Within rev-vdW-DF2, AlI adsorbed on Al/Cu-terminated η2-CuAl(001) (axes b < c < a) is found to have a shortest aluminum-aluminum bond from adsorbate to surface of 2.57 angstrom, a closest Al(ads)–Cu(surf) contact of 2.81 angstrom, a closest I(ads)–Al(surf) contact of 2.81 angstrom and a length of the Al–I bond in the adsorbed state of 2.74 angstrom.